First-principles data

Formula, Space group, Functional, Remark, Density of states within about 0.2 eV of the Fermi level [states/eV per atom]
ordered In0.6Al0.4As0.2Sb0.8, R3m, PBEsol, doubtful, 0.030